First-principles data

DFT (LDA) gives perovskite SrTiO3 with 2 Ba for Sr and 2 Zr for Ti in 8 formula units (one quasi-random cell, stress-free, space group Cc, pseudocubic axes a ≤ b ≤ c, single domain at 0 K and fixed strain) (remark: the same calculation in r2SCAN+rVV10 missed its lab check; seems to include a switch that may be irreversible; the cell is polar, so this may be a frozen ferroelectric's response; omits the quantum motion that keeps real SrTiO3 non-polar) an effective k value along b over ±1 MV/cm of 152, a ΔP_b at 1 MV/cm (stiffer polarity) of 6.28 μC/cm2, an energy-storage density W at E = 1 MV/cm (E ∥ b, stiffer polarity) of 2.90 J/cm³, an induced polarisation along the b axis at 1 MV/cm (softer polarity) of 20.38 μC/cm2 and a charged energy density for a b-axis field of 1 MV/cm with the dielectrically softer polarity of 8.22 J/cm³.

DFT (LDA) gives a CaTiO₃/CaHfO₃ superlattice (perovskite structure, (111) orientation) (2 and 2 cation planes in turn, stress-free, space group Pc, pseudocubic axes a ≤ b ≤ c, single domain at 0 K and fixed strain) (remark: the same calculation in r2SCAN+rVV10 missed its lab check; r2SCAN+rVV10 overestimates undoped CaTiO3's permittivity) an effective dielectric permittivity across the layers for a field swing of ±1 MV/cm of 50.3, an induced polarisation at 1 MV/cm normal to the layers, in the stiffer sense of 4.33 μC/cm2, an electrostatic energy density at a field of 1 MV/cm normal to the layers (stiffer sense) of 2.15 J/cm³, an induced P at 1 MV/cm across the layers, softer sense of 4.39 μC/cm2 and an energy density stored under 1 MV/cm along the superlattice normal, softer sense of 2.19 J/cm³.